Computed values

CoSi (space group P213), free-standing 0.62 nm thick (110) film, 12 atomic layers, both faces Si-terminated and cut 0.58 Å above the next Co/Si layer, with 3.7 Cl atoms/nm² adsorbed in an ordered layer on the top face | RPBE on rescaled r²SCAN geometries (remark: this method missed its lab check on elements' work functions) | work function (mean of the top and bottom faces): 4.70 eV
cubic elemental rhodium (Rh) (space group Fm-3m, cubic), unsupported 2.96-nm-thick nanosheet with (110) faces, made, 22-atomic-layer-thick film | r2SCAN (remark: this method missed its lab check on elements' work functions; magnetic here, unlike the bulk, perhaps spuriously) | work function: 4.52 eV